N2H4/α-quartz SiO2(0001), geminal silanol density 9.7 nm⁻², not dissociated, surface concentration 0.70E14 cm-2 by HSE06-D3//r²SCAN+rVV10 (remark: the same calculation in r2SCAN+rVV10 missed its lab check) => ΔE_ads (negative means binding) -0.69 eV